rhombohedral Np3CrRb4S8 (No. 166)
functional: r2SCAN+rVV10
magnetisation μ_0M: 0.41 T
P(E_F): 100 %

monoclinic Mo4O24P5 (No. 9)
functional: r2SCAN+U
magnetisation μ_0M: 0.024 T